{"formula": "rhombohedral La3ScO6", "sg": "R-3", "case": "spin-unpolarized", "xc": "r²SCAN", "mass per unit volume [g cm⁻³]": 5.61, "cohesive energy per atom [eV/atom]": 7.00}
{"formula": "monoclinic Sr3CuZn3", "sg": "C2/m", "xc": "r²SCAN", "mass per unit volume [g cm⁻³]": 4.52, "formation energy ΔE_cp relative to the most competing phases [meV per atom]": 24, "cohesive energy per atom [eV/atom]": 2.12, "Fermi-level density of states [per eV per atom]": 0.70}